First-principles data

Calculations on HF-mediated Si–N bond cleavage in the Si(OH)₃-NHSiH₃ cluster model of SiN_x in water (6 additional explicit H₂O, etchant at 1 mol L⁻¹, associative reaction path) with ωB97M-V/SMD//B3LYP-D4 (remark: this method missed its lab check) yield a relative electronic energy of the pre-reactive complex (separated reactants set to zero) of -52.0 kJ mol⁻¹, an electronic energy change from the separated reactants to the first transition state (forming the Si-F bond) of -35.5 kJ mol⁻¹, a ΔE_elec of the intermediate (adduct) vs. separated reactants of -95.1 kJ mol⁻¹, an electronic energy of TS2 (Si-N bond cleavage) relative to the separated reactants of -72.8 kJ mol⁻¹ and an electronic energy of the product complex relative to the isolated reactants of -110.0 kJ mol⁻¹.
Calculations on the band of the bend of CH bonded to two C and Mg (mixed with the C-C stretch of CH bonded to two C and Mg; the highest in wavenumber of 4 such; 2 modes per cell) at the reacting site after the step O-SiMe3* + MgCp2 → O-Mg(C5H5)* + Si(C5H5)Me3 (earlier: SiMe3(NMe2) binds at O-H and loses NMe2 as HNMe2) on low-cristobalite SiO₂(101) (single-silanol coverage: 4.9 nm⁻²) (1.6 nm² per periodic cell) with DFT (PBEsol) (remark: not checked against measurements; the product may have lower forms) yield an infrared intensity per cell for polarization perpendicular to the surface of 0.6 km/mol.
Calculations on substitutional Au on the Ir site in amorphous Ir₄₅Ta₅₅ (averaged over sites) with r2SCAN meta-GGA (remark: a learned potential made the glass) yield a Bader charge of Au of -0.97 e, a VB(Au) of 18.9 Å^3, a magnetic moment of the gold atom, m(Au) of 0 μ_B and a separation of the gold atom from its closest neighbor of 2.67 Å.
Calculations on a Si atom (bonded to 2 Si at 2.33 to 2.36 Å and 2 Ge at 2.39 to 2.43 Å; 3.9 Å from the defect's centre; 4.9 Å into the Si0.5Ge0.5 from the interface) at a Si vacancy (charge -1; spin moment 1 μB; 7.7 Å into the Si0.5Ge0.5 from the interface) in a stack of pseudomorphic Si0.5Ge0.5 on Si(001) with HSE06 hybrid DFT (remark: one small model of the interface) yield a Si IAO charge (ground state) of 0.01 e.
Calculations on an O atom (bonded to 2 Ga and 1 Zn; 3.90 Å from the defect) at an O vacancy holding one H (charge -1; as H on metal; the missing O was bonded to 1 Ga and 2 Zn; nearest metals Zn at 1.3 Å, Zn at 2.0 Å, Ga at 2.7 Å, Ga at 3.2 Å and Ga at 3.4 Å) in amorphous Ga-Zn oxide (Ga:Zn = 1:2) with r2SCAN meta-GGA (remark: not checked against measurements; a learned potential made the glass; metals trap two of the electrons, and in HSE06 such forms are almost never as stable as charge +1; without the cell's charged background, about 0.2 eV higher per unit of positive charge; with the core hole its sign may differ) yield an initial-state contribution to the O 1s binding energy shift from the average over O atoms in the defect-free film of -0.16 eV and an O 1s binding energy shift in the initial-state approximation, relative to the same atom without the defect of -0.05 eV.
With r2SCAN meta-GGA, we obtain for oxygen vacancy near the a-La₂O₃/a-HfO₂ interface (distance to interface 1 = 1.2 Å, in a-La₂O₃, nearest neighbors 1 × Hf, 3 × La) (remark: one site in one model; the glass itself may hold the carrier; the same calculation in HSE06 missed its lab check) a Fermi level above the amorphous La₂O₃ VBM at which charge states +1 and 0 have equal formation energy of 2.99 eV and a Fermi level above the amorphous La₂O₃ VBM at which charge states 0 and -1 have equal formation energy of 3.60 eV.
With r2SCAN+rVV10, we obtain for amorphous Si₂N₂O (1.7 NH₂, 3.4 OH, 3.4 NH per nm²) with 6.8 HF per nm² adsorbed (1.18 nm² slab cell) (remark: a rebuilt layer, which a real surface needn't reach; from a provisional projection; one patch of a glass that a learned potential made; the starting surface has a lower form) an avg. ICOHP (N–Si back bonds, intact), before modification, surface N binding 1 added H of -8.23 eV and an average N-Si back-bond ICOHP after surface modification (unbroken bonds, surface N with 1 added H) of -8.65 eV.
Calculations on the reaction W(CH3)6(g) + NH3(g) → W(s) + HCN(g) + 5 CH4(g) with ωB97M(2) with measured sublimation enthalpies (remark: the same calculation in ωB97M-V missed its lab check) yield a 298 K reaction enthalpy of -4.44 eV.
Calculations on a ZrSSe monolayer (Se-Zr-S from the bottom) on SnSe₂, the upper layer displaced by 5/6 of the long diagonal of the cell relative to AbC CaB stacking (AbC AbC at 1/3, sites lettered bottom first, anions capitalized, common strained lattice) with r2SCAN+rVV10 (remark: not checked against measurements) yield a total energy relative to the AbC AbC-stacked bilayer of 54.02 meV per unit cell, a distance from the top atomic plane of the lower layer to the bottom atomic plane of the upper layer of 3.511 Å and an electrostatic potential jump from the vacuum below to the vacuum above of 19.9 mV.
Calculations on an O atom (bonded to 3 In; 2.66 Å from the defect) at an O vacancy (charge 0; the missing O was bonded to 3 In and 1 Zn; nearest metals In at 2.1 Å, In at 2.1 Å, Zn at 2.6 Å, In at 2.9 Å and Zn at 3.7 Å) in amorphous multicomponent oxide with In, Ga and Zn cations in a mole ratio of 10:1:1 with r2SCAN meta-GGA (remark: such values missed their lab check; a learned potential made the glass) yield a ¹⁷O quadrupolar coupling constant C_Q of 4.74 MHz and an electric-field-gradient (EFG) asymmetry η of 0.18.
Calculations on a Ru atom (in C5H5Ru; bonded to 5 C, and to 4 Al of the surface) of the adsorbed product of the step RuCp2 → Ru(C5H5)* + C5H5* on clean (111) surface of aluminum (surface concentration Γ = 0.91 nm⁻²) with PBEsol ΔSCF on r2SCAN+rVV10 geometries (remark: not checked against measurements; the product may have lower forms; less sure for a transition metal in a compound) yield a core-level Ru 3d5/2 binding-energy shift (relative to Ru bonded to 10 C in gaseous RuCp2, after adding the adsorbate-free surface's work function) of -2.27 eV.
With HSE06 on r2SCAN geometries, we obtain for an O atom (bonded to 3 Ga; 2.82 Å from the defect) at an O vacancy with one H 3.9 Å away (charge -1; as H on metal; the missing O was bonded to 2 Ga and 2 Zn; the metals nearest to the vacant site are Ga at 1.4 Å, Ga at 1.7 Å, Ga at 2.1 Å, Ga at 3.0 Å and Ga at 3.6 Å) in amorphous Ga-Zn-O with Ga:Zn = 5:1 (remark: such values missed their lab check; a learned potential made the glass; metals trap two of the electrons) a ¹⁷O quadrupolar coupling constant C_Q of 6.60 MHz.